[DFT (PBEsol)] ordered Ga0.5Al0.5N (space group P3m1, no. 156), +1% uniaxial strain along [0001]: static dielectric constant ε_0 = 10